Relaxed structures from a DFT study of these cases:
- an Al vacancy with added H near the interface of amorphous Al2O3 on amorphous InGaZnO4
- an Al vacancy near the interface of amorphous Al2O3 on amorphous InGaZnO4

They can include metastable forms and reference structures, such as a clean host or a free molecule. Learned potentials proposed many of the starting structures, and made any amorphous part.

A periodic cell (Al51Ga20In20O158Zn20, charge -2, net moment 1 μB), relaxed in r2SCAN:
269
Lattice="11 0 0 0 11 0 0 0 25.6374" pbc="T T T"
O 7.564 9.49 0.237
O 0.258 9.917 0.247
Ga 8.26 3.753 0.3
In 2.543 3.946 0.487
Zn 6.843 0.248 0.589
Zn 3.578 0.519 0.673
O 5.698 7.196 0.671
Ga 5.672 5.304 1.09
O 8.939 5.332 1.073
In 10.92 6.135 1.136
In 3.554 7.513 1.086
O 1.359 7.707 1.114
In 9.394 9.087 1.097
O 5.851 3.227 1.179
O 3.814 5.391 1.302
O 3.338 9.751 1.538
O 3.055 2.2 1.6
O 9.027 2.659 1.593
Zn 10.934 2.873 1.643
O 0.383 0.959 1.736
Zn 1.47 9.63 1.84
O 5.614 0.309 2.136
O 0.882 4.458 2.169
O 9.679 7.502 2.54
Ga 5.802 2.07 2.558
O 8.853 10.493 2.62
O 6.384 5.547 2.877
Zn 8.44 5.776 2.946
Ga 10.431 0.274 3.144
O 4.333 7.704 3.098
Ga 2.862 1.987 3.397
In 4.379 9.887 3.394
Zn 8.81 2.801 3.51
O 0.473 9.698 3.532
O 1.148 6.709 3.698
O 7.136 1.926 3.832
O 4.604 2.644 3.874
Ga 1.341 4.848 3.947
O 2.933 0.293 4.041
Zn 5.01 4.66 4.02
Ga 10.802 7.936 3.962
O 9.266 4.502 4.231
O 1.653 2.957 4.333
Zn 2.953 7.106 4.348
In 6.084 7.338 4.297
O 6.177 9.413 4.316
In 7.612 10.899 4.412
O 10.056 1.476 4.452
O 3.207 5.151 4.548
O 7.957 6.895 5.045
Zn 1.706 10.158 5.06
O 3.095 8.835 5.185
Ga 5.691 2.318 5.514
O 6.177 4.126 5.534
Zn 0.047 2.778 5.615
O 0.772 4.803 5.822
O 10.695 8.019 5.753
O 8.947 10.115 5.807
In 8.26 4.962 5.968
O 6.551 0.805 6.056
O 5.098 6.792 6.107
In 2.719 3.905 6.28
O 4.085 2.224 6.539
Zn 0.295 6.429 6.708
In 8.756 8.188 6.699
O 0.999 10.607 6.811
In 3.995 8.298 6.992
In 9.947 0.375 7.116
O 1.4 2.433 7.12
O 9.665 2.499 7.101
Zn 2.743 0.833 7.275
Zn 5.622 5.339 7.38
O 9.427 6.199 7.397
O 1.829 7.512 7.593
O 4.09 10.337 7.633
O 6.971 8.735 7.745
O 7.425 4.386 7.788
In 6.275 10.785 7.85
O 3.909 4.503 7.889
Ga 0.941 9.118 7.945
O 8.325 0.302 8.492
Ga 4.352 2.769 8.473
O 10.198 8.868 8.509
O 5.983 1.878 8.611
In 8.005 2.502 8.553
In 0.201 3.021 8.765
Zn 8.52 5.46 9.063
O 4.237 8.071 9.079
O 10.848 0.93 9.211
O 3.152 1.488 9.172
O 5.984 5.947 9.304
O 1.956 9.662 9.447
Zn 2.305 7.203 9.483
In 6.417 7.995 9.609
O 9.409 3.746 9.674
Ga 3.859 9.824 9.657
Zn 1.579 0.486 9.939
O 5.654 10.353 9.927
O 1.574 3.912 10.019
Ga 10.028 7.888 10.13
O 8.381 7.026 10.217
O 4.569 3.41 10.33
O 0.523 6.867 10.382
In 9.308 0.145 10.459
Zn 5.873 1.388 10.536
Ga 4.801 5.22 10.479
O 7.843 1.681 10.682
O 3.268 6.304 10.855
Ga 2.869 2.9 11.002
O 9.72 9.306 11.338
O 2.001 1.384 11.541
In 1.258 5.311 11.671
O 6.096 8.234 11.703
O 3.621 9.367 11.686
In 9.054 2.96 11.755
Ga 4.388 7.435 12.018
O 5.079 1.132 12.194
O 5.426 5.781 12.178
Zn 7.396 6.609 12.201
O 10.124 1.048 12.286
Zn 5.477 10.13 12.338
O 10.698 3.95 12.368
O 2.819 4.034 12.469
O 7.969 4.663 12.458
Ga 0.869 1.245 12.929
Ga 9.892 8.884 13.159
Ga 2.446 9.19 13.22
O 0.698 8.327 13.346
O 8.736 7.433 13.39
Zn 4.319 4.627 13.482
O 3.338 7.485 13.482
Ga 6.04 1.652 13.662
O 7.94 2.181 13.732
O 0.801 5.631 13.738
O 1.588 10.796 13.787
O 5.896 3.563 13.864
O 6.405 10.697 13.955
Al 7.663 4.015 14.129
Al 10.996 4.108 14.168
O 0.691 2.433 14.292
Al 0.759 7.099 14.639
O 9.631 10.017 14.593
In 9.31 1.067 14.874
O 9.352 3.976 14.887
O 7.261 5.549 15.004
O 3.157 9.327 15.073
O 4.061 5.644 15.226
Ga 8.562 6.855 15.194
Al 3.727 7.588 15.322
O 5.578 7.586 15.449
O 5.372 1.509 15.488
Al 1.948 10.502 15.538
O 10.318 7.4 15.602
Al 6.229 10.95 15.676
O 3.016 3.4 15.77
O 2.038 6.876 15.779
Al 5.704 5.832 15.913
Al 1.337 2.55 16.048
O 0.653 4.294 16.003
Al 2.438 5.092 16.021
O 8.149 8.382 16.24
Al 9.846 9.066 16.189
O 7.868 0.328 16.294
O 2.187 1.034 16.273
O 0.525 9.761 16.341
Al 4.574 2.814 16.4
O 10.462 1.961 16.505
Al 9.699 3.684 16.709
O 5.678 4.18 16.75
O 5.53 9.807 16.791
Al 6.508 8.233 16.883
O 7.98 2.9 17.231
O 8.901 5.205 17.268
O 3.878 7.73 17.353
O 6.565 6.402 17.469
Al 7.246 4.513 17.581
Al 7.846 1.256 17.794
O 2.469 5.242 17.814
Al 4.196 9.36 17.838
O 2.76 10.265 17.755
O 4.239 2.031 17.941
O 1.505 2.62 18.033
Al 1.028 9.668 18.035
Al 2.619 1.123 18.12
Al 2.645 6.921 18.305
O 10.105 9.174 18.395
O 10.322 3.571 18.508
Al 10.85 1.848 18.628
Al 1.116 4.348 18.632
O 1.308 8.031 18.552
O 6.437 0.612 18.652
O 6.734 8.574 18.689
O 0.812 0.247 18.82
O 9.272 0.908 18.78
O 0.111 5.816 18.906
Al 9.406 5.132 19.136
Al 7.176 6.856 19.141
Al 10.64 7.508 19.228
O 7.416 4.798 19.355
O 8.911 6.924 19.386
Al 5.077 1.595 19.465
O 4.537 9.405 19.641
Al 9.45 10.355 19.596
Al 6.357 10.031 19.759
O 3.29 0.972 19.898
O 3.39 6.789 19.927
O 1.857 4.264 20.329
O 0.419 1.949 20.44
O 5.916 6.465 20.369
O 5.949 2.865 20.456
O 7.972 10.216 20.483
Al 0.949 0.235 20.694
Al 4.798 7.819 20.723
Al 6.149 4.691 20.76
O 2.057 9.802 20.84
O 5.536 0.418 20.876
O 9.735 4.767 20.895
Al 3.733 10.549 20.913
Al 2.909 5.516 21.036
O 0.075 7.566 20.966
O 10.423 10.381 21.038
Al 1.267 3.034 21.465
O 6.155 8.842 21.474
O 4.338 4.632 21.633
Al 10.991 5.857 21.738
Al 1.64 8.207 21.747
Al 6.569 1.722 21.798
O 3.573 8.23 22.016
O 1.754 6.3 22.123
Al 7.571 9.655 22.105
O 8.25 2.372 22.227
O 7.176 4.889 22.295
Al 8.87 4.229 22.353
O 0.97 0.492 22.518
O 2.657 2.494 22.509
O 0.353 3.968 22.617
O 3.829 10.952 22.731
Al 10.582 10.262 22.839
Al 4.114 3.42 22.903
O 6.971 0.138 22.989
O 9.032 9.107 22.969
O 5.595 2.47 23.105
O 9.759 5.986 23.056
Al 2.439 0.878 23.301
O 0.74 8.883 23.266
O 5.011 6.453 23.643
Al 4.121 7.915 23.637
Al 6.566 5.773 23.707
Al 5.322 10.832 23.683
Al 8.678 1.741 23.848
Al 9.252 7.496 23.751
O 9.972 0.544 24.169
O 9.277 3.564 24.202
O 7.561 7.184 24.197
Al 0.067 3.929 24.317
O 5.337 9.142 24.255
O 4.034 3.512 24.676
O 2.8 8.045 24.76
O 2.132 0.54 24.963
Al 5.687 2.678 24.997
Al 1.019 8.407 25.004
O 5.152 0.846 25.134
O 6.664 4.615 25.091
O 7.469 1.96 25.152
O 0.971 5.143 25.195
O 10.233 7.684 25.223
Al 6.538 8.234 25.207
O 0.545 2.575 25.342
Al 0.426 0.743 25.503

A periodic cell (Al51Ga20In20O158Zn20, net moment 1 μB), relaxed in r2SCAN:
269
Lattice="11 0 0 0 11 0 0 0 25.6374" pbc="T T T"
O 7.596 9.478 0.234
O 0.291 9.918 0.249
Ga 8.302 3.732 0.316
In 2.583 3.946 0.498
Zn 6.921 0.235 0.678
Zn 3.561 0.536 0.68
O 5.732 7.177 0.666
Ga 5.708 5.291 1.083
O 8.989 5.311 1.074
In 3.599 7.511 1.078
O 1.409 7.717 1.126
In 9.431 9.095 1.08
O 5.873 3.219 1.183
In 10.967 6.136 1.153
O 3.852 5.383 1.319
O 3.094 2.198 1.635
O 9.075 2.647 1.621
Zn 10.979 2.882 1.645
O 3.373 9.796 1.581
O 0.407 0.963 1.756
Zn 1.497 9.643 1.837
O 0.939 4.454 2.17
O 5.822 0.285 2.334
O 9.674 7.514 2.52
Ga 5.834 2.104 2.585
O 8.834 10.557 2.552
O 6.414 5.537 2.873
Zn 8.466 5.782 2.933
Ga 10.408 0.296 3.145
O 4.35 7.695 3.086
Ga 2.871 2.013 3.433
Zn 8.883 2.828 3.536
O 0.44 9.707 3.49
In 4.335 9.881 3.468
O 1.104 6.693 3.679
O 7.174 2.062 3.858
O 4.62 2.675 3.893
Ga 10.782 7.948 3.943
Zn 5.005 4.689 3.986
Ga 1.35 4.847 3.964
O 2.944 0.344 4.141
O 9.355 4.533 4.236
In 7.466 10.927 4.243
Zn 2.919 7.103 4.262
In 6.085 7.328 4.295
O 1.65 2.981 4.356
O 10.109 1.448 4.544
O 6.09 9.398 4.453
O 3.217 5.169 4.572
O 7.971 6.902 5.01
Zn 1.64 10.164 5.016
O 3.008 8.824 5.106
Ga 5.718 2.402 5.52
O 6.171 4.217 5.555
Zn 0.122 2.877 5.651
O 10.7 8.097 5.732
O 8.817 10.121 5.656
O 0.834 4.871 5.872
In 8.312 4.99 5.95
O 6.625 0.911 6.018
O 5.079 6.788 6.104
In 2.774 4.036 6.379
O 4.12 2.33 6.576
In 8.741 8.234 6.634
Zn 0.319 6.513 6.71
O 0.908 10.73 6.728
In 9.829 0.509 6.784
In 3.931 8.289 6.91
Zn 2.737 0.889 7.063
O 9.706 2.629 7.08
O 1.484 2.523 7.183
Zn 5.656 5.34 7.337
O 4.174 10.38 7.311
O 9.444 6.251 7.36
O 1.798 7.63 7.56
O 7.01 8.777 7.732
In 6.397 10.816 7.736
O 7.44 4.45 7.781
Ga 0.855 9.232 7.844
O 3.978 4.497 8.068
O 8.416 0.424 8.399
O 10.134 8.922 8.42
In 8.028 2.578 8.547
Ga 4.339 2.67 8.548
O 6.019 1.905 8.655
In 0.204 3.082 8.778
Zn 8.544 5.553 9.006
O 4.189 8.283 9.015
O 3.285 1.131 9.068
O 5.899 6.033 9.24
Ga 3.871 10.178 9.22
O 10.911 1.077 9.347
O 1.946 9.72 9.338
Zn 2.234 7.575 9.537
In 6.31 8.093 9.563
O 9.415 3.872 9.664
O 5.67 10.402 9.813
Zn 1.607 0.523 9.994
O 1.608 3.979 10.003
Ga 9.954 7.982 10.03
Ga 4.575 5.225 10.204
O 8.319 7.092 10.18
O 0.443 6.974 10.335
In 9.353 0.274 10.441
O 4.424 3.36 10.403
Zn 5.973 1.302 10.559
O 7.898 1.784 10.668
O 3.149 6.377 10.728
Ga 2.747 3.062 11.19
O 9.786 9.415 11.235
O 2.086 1.424 11.601
In 1.086 5.408 11.593
In 9.042 3.153 11.738
O 5.999 8.215 11.679
O 3.525 9.317 11.803
Ga 4.257 7.456 11.895
O 5.337 5.765 11.967
Zn 7.408 6.522 12.011
O 5.218 1.012 12.268
O 10.921 3.683 12.251
Zn 5.293 10.07 12.385
O 10.051 1.052 12.462
O 2.723 4.277 12.573
O 8.056 4.791 12.588
Ga 0.858 1.214 12.929
Ga 9.905 8.997 13.04
O 8.412 7.831 13.221
O 0.619 8.274 13.327
Ga 2.37 9.106 13.258
Zn 4.29 4.903 13.442
O 3.357 7.331 13.476
O 0.413 5.652 13.614
Ga 5.854 1.966 13.651
O 7.714 2.203 13.676
O 1.54 10.736 13.801
O 5.758 3.777 13.925
Al 0.045 3.986 14.059
O 6.33 10.072 14.118
Al 7.662 4.034 14.154
O 0.859 2.396 14.294
Ga 7.209 8.468 14.424
O 9.577 10.081 14.488
Al 0.567 7.023 14.623
In 9.273 1.187 14.728
O 9.421 3.624 14.79
O 3.085 9.222 15.076
Al 3.634 7.498 15.304
O 5.813 7.508 15.327
O 5.303 1.435 15.379
O 4.094 5.679 15.352
O 7.326 5.073 15.531
O 1.949 6.749 15.638
Al 1.912 10.456 15.557
O 10.309 7.48 15.728
Al 6.186 10.915 15.696
O 3.036 3.376 15.792
O 0.651 4.238 15.948
Al 1.388 2.487 16.042
Al 2.414 5.033 16.045
Al 5.737 5.729 16.026
Al 9.788 9.12 16.028
O 8.043 8.693 16.132
O 7.821 0.423 16.178
O 2.243 0.976 16.283
Al 4.56 2.756 16.441
O 0.439 9.795 16.362
O 10.553 1.868 16.517
Al 9.825 3.564 16.607
O 5.533 9.723 16.825
O 5.565 4.117 16.99
Al 6.599 8.205 17.018
O 8.076 2.861 17.188
O 9.093 5.098 17.295
O 3.89 7.652 17.264
Al 7.312 4.453 17.425
O 6.593 6.432 17.512
O 2.722 10.155 17.732
Al 7.886 1.221 17.759
O 2.433 5.224 17.815
Al 4.174 9.29 17.837
O 4.256 1.863 17.919
O 1.535 2.59 18.037
Al 2.614 1.024 18.14
Al 0.967 9.6 18.056
Al 2.692 6.874 18.331
O 10.334 3.557 18.481
O 1.324 7.945 18.518
O 6.492 0.562 18.637
Al 10.874 1.786 18.58
O 10.161 9.13 18.56
O 9.303 0.849 18.747
Al 1.164 4.287 18.692
O 0.861 0.219 18.815
O 6.862 8.542 18.763
O 0.151 5.74 19.069
Al 7.229 6.778 19.189
O 7.488 4.751 19.283
Al 9.424 5.053 19.273
Al 10.668 7.466 19.262
O 8.961 6.842 19.42
Al 5.107 1.524 19.461
O 4.575 9.33 19.621
Al 9.463 10.341 19.659
Al 6.4 9.995 19.79
O 3.296 0.898 19.914
O 3.46 6.736 19.922
O 1.936 4.205 20.348
O 0.441 1.939 20.421
O 5.964 6.397 20.386
O 5.989 2.797 20.454
O 7.991 10.255 20.55
Al 0.995 0.218 20.693
Al 6.184 4.617 20.743
Al 4.859 7.769 20.741
O 2.076 9.754 20.844
O 5.548 0.355 20.867
Al 3.764 10.478 20.938
O 9.759 4.662 20.98
Al 2.974 5.47 21.047
O 0.113 7.505 21.009
O 10.463 10.378 21.071
Al 1.321 2.975 21.484
O 6.208 8.793 21.47
O 4.394 4.58 21.638
Al 6.591 1.652 21.814
Al 0.048 5.76 21.809
Al 1.685 8.191 21.779
O 3.623 8.222 22.01
O 1.815 6.288 22.111
Al 7.597 9.623 22.149
O 8.261 2.319 22.252
O 7.189 4.842 22.296
Al 8.847 4.15 22.405
O 1.014 0.496 22.513
O 2.719 2.45 22.51
O 0.484 3.983 22.638
O 3.872 10.911 22.763
Al 4.161 3.378 22.919
Al 10.623 10.255 22.86
O 6.982 0.103 23.019
O 9.075 9.081 22.986
O 5.619 2.396 23.13
O 9.809 5.949 23.098
Al 2.483 0.851 23.308
O 0.786 8.877 23.275
O 5.034 6.43 23.626
Al 4.164 7.904 23.64
Al 6.589 5.752 23.705
Al 5.35 10.82 23.748
Al 9.292 7.467 23.769
Al 8.703 1.699 23.872
O 10.012 0.525 24.182
O 9.323 3.528 24.192
O 7.592 7.161 24.191
Al 0.11 3.933 24.326
O 5.376 9.117 24.266
O 4.074 3.483 24.69
O 2.84 8.045 24.762
O 2.152 0.532 24.968
Al 5.723 2.646 25.023
Al 1.057 8.402 25.016
O 6.705 4.595 25.092
O 5.198 0.811 25.226
O 7.511 1.943 25.184
O 1.012 5.147 25.206
O 10.281 7.675 25.233
Al 6.581 8.215 25.211
O 0.58 2.575 25.35
Al 0.45 0.745 25.516

A periodic cell (Al51Ga20In20O158Zn20, charge -2, net moment 1 μB), relaxed in r2SCAN:
269
Lattice="11 0 0 0 11 0 0 0 25.6374" pbc="T T T"
O 7.584 9.479 0.241
Ga 8.288 3.747 0.294
O 0.289 9.916 0.251
In 2.571 3.937 0.488
Zn 6.866 0.235 0.615
Zn 3.612 0.517 0.7
O 5.728 7.172 0.661
Ga 5.694 5.285 1.089
O 8.968 5.328 1.055
In 3.589 7.507 1.081
O 1.394 7.705 1.125
In 9.422 9.091 1.092
O 5.871 3.228 1.174
In 10.954 6.131 1.157
O 3.837 5.384 1.306
O 3.085 2.202 1.616
O 9.058 2.655 1.581
Zn 10.96 2.871 1.64
O 3.366 9.744 1.55
O 0.415 0.961 1.735
Zn 1.499 9.631 1.838
O 5.619 0.315 2.145
O 0.908 4.443 2.181
O 9.69 7.502 2.531
Ga 5.81 2.078 2.56
O 8.861 10.504 2.606
O 6.402 5.54 2.876
Zn 8.45 5.782 2.919
Ga 10.439 0.286 3.129
O 4.368 7.695 3.09
Ga 2.88 1.992 3.412
In 4.391 9.883 3.415
Zn 8.833 2.819 3.497
O 0.468 9.696 3.504
O 1.136 6.681 3.691
O 7.159 1.943 3.809
O 4.622 2.653 3.884
Zn 5.015 4.677 4.023
Ga 1.333 4.819 3.97
Ga 10.81 7.931 3.952
O 2.952 0.299 4.06
O 9.282 4.524 4.21
Zn 2.954 7.084 4.298
In 6.108 7.352 4.288
O 6.199 9.434 4.333
O 10.065 1.494 4.427
O 1.662 2.936 4.359
In 7.641 10.929 4.411
O 3.205 5.138 4.559
O 7.983 6.92 5.02
Zn 1.698 10.137 5.016
O 3.08 8.81 5.134
Ga 5.701 2.34 5.526
O 6.184 4.144 5.539
Zn 0.076 2.719 5.648
O 10.733 8.052 5.743
O 0.78 4.784 5.842
O 8.947 10.147 5.834
In 8.273 4.987 5.94
O 6.64 0.88 6.067
O 5.11 6.759 6.077
In 2.732 3.919 6.316
O 4.093 2.219 6.537
Zn 0.329 6.436 6.694
In 8.768 8.204 6.675
O 1.005 10.638 6.76
In 3.994 8.255 6.945
Zn 2.749 0.805 7.129
O 9.704 2.466 7.137
In 9.944 0.335 7.217
O 1.444 2.428 7.163
O 9.456 6.225 7.344
Zn 5.623 5.295 7.367
O 4.185 10.332 7.396
O 1.854 7.516 7.547
O 6.99 8.749 7.726
O 7.462 4.426 7.775
Ga 0.932 9.107 7.828
In 6.356 10.806 7.812
O 3.93 4.43 7.948
O 10.187 8.922 8.417
Ga 4.314 2.666 8.519
O 8.331 0.337 8.576
O 6.003 1.916 8.625
In 8.018 2.549 8.562
In 0.214 3.017 8.788
Zn 8.585 5.522 9.003
O 4.22 8.227 9.044
O 3.258 1.135 9.101
O 10.852 0.949 9.29
O 5.891 5.971 9.252
O 1.957 9.646 9.346
Ga 3.87 10.103 9.347
Zn 2.271 7.469 9.538
O 9.444 3.835 9.648
In 6.349 8.022 9.57
O 5.646 10.452 9.868
Zn 1.569 0.443 9.985
O 1.64 3.889 9.983
O 8.356 7.074 10.149
Ga 10 7.977 10.069
O 0.455 6.885 10.267
O 4.474 3.342 10.372
Ga 4.687 5.208 10.39
In 9.291 0.244 10.581
Zn 5.931 1.389 10.57
O 7.864 1.828 10.698
O 3.186 6.346 10.784
Ga 2.799 2.975 11.167
O 9.827 9.371 11.297
O 2.036 1.371 11.571
In 1.193 5.356 11.583
O 6.002 8.3 11.633
In 9.053 3.18 11.741
O 3.55 9.385 11.728
Ga 4.315 7.483 11.917
O 5.38 5.823 12.044
Zn 7.38 6.507 12.029
O 5.195 1.07 12.292
O 10.911 3.747 12.261
Zn 5.364 10.117 12.302
O 10.054 1.137 12.401
O 2.792 4.168 12.534
O 8.048 4.78 12.597
Ga 0.843 1.227 12.937
O 8.29 7.886 13.127
O 0.779 8.259 13.096
Ga 9.949 8.824 13.151
Ga 2.433 9.19 13.213
Zn 4.286 4.881 13.477
O 3.41 7.435 13.49
O 0.665 5.613 13.63
Ga 5.857 1.981 13.694
O 7.721 2.201 13.702
O 1.519 10.757 13.819
O 5.775 3.779 14.016
Al 0.053 4.02 14.064
O 6.302 10.099 14.125
Al 7.66 4.036 14.161
O 0.811 2.401 14.31
Ga 7.186 8.494 14.415
O 9.573 10.177 14.398
Al 0.704 7.09 14.487
In 9.271 1.231 14.767
O 9.42 3.67 14.8
O 10.208 7.683 15.044
O 3.081 9.277 15.094
Al 3.631 7.547 15.314
O 5.282 1.444 15.412
O 4.077 5.718 15.359
O 5.808 7.538 15.351
O 7.316 5.089 15.552
Al 1.875 10.469 15.576
O 1.937 6.823 15.683
Al 6.177 10.931 15.701
O 3.017 3.409 15.793
Al 9.788 9.136 15.862
O 0.637 4.263 15.975
Al 2.39 5.081 16.036
Al 1.368 2.517 16.055
Al 5.713 5.764 16.052
O 8.054 8.722 16.125
O 7.807 0.439 16.189
O 2.206 0.997 16.294
Al 4.548 2.793 16.44
O 0.394 9.794 16.381
O 10.527 1.907 16.541
Al 9.798 3.62 16.634
O 5.53 9.748 16.844
O 5.547 4.154 17.013
Al 6.614 8.241 17.02
O 8.049 2.876 17.204
O 9.034 5.162 17.236
O 3.888 7.68 17.275
Al 7.302 4.468 17.444
O 6.571 6.469 17.527
O 2.695 10.177 17.746
Al 7.874 1.237 17.762
O 2.433 5.244 17.813
Al 4.155 9.319 17.831
O 4.234 1.896 17.922
O 1.522 2.614 18.048
Al 2.59 1.049 18.14
Al 0.925 9.614 18.076
Al 2.677 6.896 18.32
O 10.316 3.575 18.494
O 1.321 7.968 18.542
O 6.476 0.584 18.645
Al 10.855 1.818 18.586
Al 1.139 4.323 18.677
O 10.177 9.139 18.655
O 0.84 0.245 18.83
O 9.285 0.872 18.765
O 6.867 8.574 18.773
O 0.131 5.768 19.034
Al 7.227 6.806 19.191
O 7.477 4.771 19.291
Al 9.425 5.077 19.253
Al 10.667 7.481 19.319
O 8.949 6.857 19.442
Al 5.09 1.546 19.456
O 4.565 9.354 19.622
Al 9.454 10.37 19.682
Al 6.389 10.025 19.786
O 3.286 0.916 19.914
O 3.454 6.759 19.917
O 1.925 4.231 20.341
O 0.433 1.96 20.438
O 5.981 2.819 20.443
O 5.961 6.425 20.391
O 7.973 10.281 20.558
Al 0.972 0.243 20.709
Al 6.183 4.64 20.73
Al 4.846 7.79 20.734
O 5.537 0.381 20.872
O 2.049 9.772 20.852
Al 3.738 10.49 20.928
O 9.763 4.687 20.972
Al 2.962 5.495 21.04
O 0.091 7.527 21.052
O 10.43 10.439 21.109
Al 1.32 3.005 21.476
O 6.192 8.815 21.484
O 4.389 4.603 21.622
Al 6.588 1.677 21.798
Al 0.05 5.796 21.799
Al 1.658 8.192 21.779
O 3.612 8.241 22.006
O 1.827 6.292 22.133
Al 7.592 9.637 22.146
O 8.261 2.334 22.243
O 7.191 4.859 22.287
Al 8.857 4.174 22.393
O 1.014 0.508 22.538
O 2.717 2.467 22.506
O 0.475 3.991 22.64
O 3.856 10.918 22.745
Al 4.155 3.405 22.902
Al 10.619 10.269 22.877
O 6.979 0.117 23.015
O 9.062 9.092 22.997
O 5.624 2.443 23.106
O 9.805 5.949 23.107
Al 2.487 0.87 23.318
O 0.778 8.891 23.292
O 5.03 6.44 23.62
Al 4.147 7.905 23.633
Al 6.585 5.76 23.694
Al 5.339 10.814 23.708
Al 9.288 7.474 23.763
Al 8.697 1.709 23.861
O 10.004 0.534 24.193
O 9.317 3.533 24.188
O 7.586 7.168 24.186
Al 0.103 3.939 24.322
O 5.362 9.122 24.266
O 4.068 3.507 24.675
O 2.829 8.031 24.76
O 2.173 0.538 24.981
Al 5.716 2.665 24.996
Al 1.049 8.4 25.02
O 5.175 0.837 25.149
O 6.695 4.599 25.076
O 7.494 1.948 25.162
O 1 5.147 25.214
O 10.265 7.679 25.237
Al 6.57 8.216 25.207
O 0.586 2.579 25.34
Al 0.466 0.745 25.51
